Computed values

With HISS, we obtain for CSe2 (space group Cmce) (at 3 GPa) a calculated minimum direct band gap of 2.459 eV.